Task: estimate the DFT-PBEsol result for PbLaFe2O6 (space group R32).
Answer: mean atomic volume 11 Å³ per atom